Simulation summary

| Formula | System | Method | Remark | Result |
|---|---|---|---|---|
| methylated amorphous SiO2 (a model of SiOCH), with 2.8 Si-CH3 and 1.4 OH per nm² | reaction [C9H17N2]* + Ru(tmm)(CO)3 → [C9H17N2]Ru(tmm)(CO)2* + CO (Ru(tmm)(CO)3 = tricarbonyl(trimethylenemethane)ruthenium) at a full inhibitor layer of 1,3-diisopropylimidazol-2-ylidene (bound by IiPr + H* → C9H17N2*; 0.7 per nm²), 1.45 nm² cell | rev-vdW-DF2//r2SCAN+rVV10 | not checked against measurements; a product has no bond to the surface, and might desorb; one patch of a glass that a learned potential made; the slab may have a lower form | ΔE, separated reactants → adsorbed products 1.67 eV |
| a-HfO2 with a surface OH coverage of 6.7 per nm² | reaction [CH3S]* + HfCl4 → Cl* + [CH3S]HfCl3 at a full inhibitor layer of methanethiol (bound by MeSH + OH* → CH3S* + H2O; 3.3 per nm²), less one molecule per cell,, 1.19 nm² of surface per supercell | optB88-vdW//r2SCAN+rVV10 | not checked against measurements; one patch of a glass that a learned potential made | overall reaction energy, separated reactants to separated products 0.13 eV |
| clean ruthenium (10-10) surface | reaction MoO2Cl2 → MoO2Cl* + Cl* at a full inhibitor layer of aniline (bound by aniline → C6H6N* + ½ H2; 3.3 per nm²), less one molecule per cell,, 10 Pa gas pressure, 0.92 nm² cell | transition-state theory on optB88-vdW//r2SCAN+rVV10 | not checked against measurements; from a constrained structure, not a true saddle; its electronic state is in doubt; r2SCAN+rVV10's magnetism here may be an artefact; with estimated vibrations | Arrhenius activation energy of the surface reaction starting from the adsorbed state at 400 °C 0.60 eV; log10[k(400 °C)/s⁻¹] for the adsorbed precursor state reacting 8.7; lg(k_rev/s⁻¹), T = 400 °C 12.3; log₁₀ of the forward reaction rate per surface site (s⁻¹) at 400 °C, back reaction ignored 4.2 |
| clean tungsten (110) surface | reaction [C4H9S]* + Si(OH)(OtBu)3 → OH* + [C4H9S]Si(OtBu)3 (Si(OH)(OtBu)3 = tris(tert-butoxy)(hydroxy)silane) at a full inhibitor layer of butanethiol (bound by BuSH → C4H9S* + ½ H2; 6.1 per nm²), less one molecule per cell,, 1.48 nm² of surface per supercell | r2SCAN+rVV10 | not checked against measurements; a surface atom is drawn up, over an unknown barrier; an inhibitor lifts off the surface, over an unknown barrier; from a constrained structure, not a true saddle; the reference layer relaxed to a lower form | energy of the transition state with respect to the separated reactants 8.60 eV; barrier height measured from the adsorbed state 9.35 eV |
| (111)-oriented TiN terminated by a full monolayer of fluorine instead of the next plane of nitrogen | MoOCl4 adsorbed, 0.93 nm² of surface per supercell | r2SCAN+rVV10 | includes a rearrangement of the surface | shortest adsorbate–surface O–Ti distance (O of the adsorbate, Ti of the surface) 1.86 Å; shortest adsorbate–surface Cl–Ti distance (Cl of the adsorbate, Ti of the surface) 2.25 Å; largest Mo-O bond stretch on adsorption 18 %; Bader charge of the adsorbate -1.40 e |
| clean copper (111) surface | triethylaluminium adsorbed on a full inhibitor layer of aniline (bound by aniline → C6H6N* + ½ H2; 5.4 per nm²), less one molecule per cell,, 1.48 nm² of surface per supercell | transition-state theory on rev-vdW-DF2//r2SCAN+rVV10 | not checked against measurements; with estimated vibrations | Arrhenius Ea for molecular desorption at 250 °C 0.52 eV; log10 of the molecular desorption rate constant in s⁻¹ at 150 °C 11.3; log10 of the molecular desorption rate constant in s⁻¹ at 250 °C 12.5 |